Calculated properties

- gas-phase reaction Al(acnac)3 → Al(acnac)2 + acnac, acnac: 4-methylamino-3-penten-2-onato: PBE0-D3(BJ) (remark: not checked against measurements) bond dissociation enthalpy, ΔH_298 372.1 kJ/mol, reaction entropy at 298 K and 1 bar 247 J/(mol K)
- α-quartz SiO<sub>2</sub>, silver interstitial (Ag<sub>i</sub>), charge +2, spin 1/2, about C2 symmetry, nucleus: Si with 4 O at 1.57 to 1.69 Å, 2.88 Å from the atom with the most spin, mean of 2 alike: PBEsol on HSE06 geometries spin density integrated over the atom's Voronoi cell -0.002 electrons